* Ga6P3NSb2 in Cm: r2SCAN meta-GGA average distance from P to its 4 nearest neighbors 2.393 Å, average distance from N to its 4 nearest neighbors 2.091 Å
* monoclinic AsBe2P3Si2 in No. 5: r2SCAN meta-GGA average distance from P to its 4 nearest neighbors 2.220 Å, average distance from As to its 4 nearest neighbors 2.292 Å
* orthorhombic Al3AsGaP2Sb in No. 38: HSE06 hybrid DFT average distance from P to its 4 nearest neighbors 2.411 Å
* monoclinic Cu2PS8Sb in No. 5: r2SCAN+D3(BJ) average distance from P to its 4 nearest neighbors 2.036 Å, average distance from Sb to its 4 nearest neighbors 2.351 Å
* orthorhombic Al2AsGa2P2Sb in No. 35: HSE06 hybrid DFT average distance from P to its 4 nearest neighbors 2.411 Å
* monoclinic As2GeMg2P2Sn in No. 5: r2SCAN meta-GGA average distance from P to its 4 nearest neighbors 2.498 Å, average distance from As to its 4 nearest neighbors 2.561 Å
* triclinic As3Ga2In4PSb2 in No. 1: r2SCAN meta-GGA average distance from P to its 4 nearest neighbors 2.528 Å
* In3GaSbPAs2 in Cm: r2SCAN meta-GGA average distance from P to its 4 nearest neighbors 2.562 Å, average distance from Sb to its 4 nearest neighbors 2.761 Å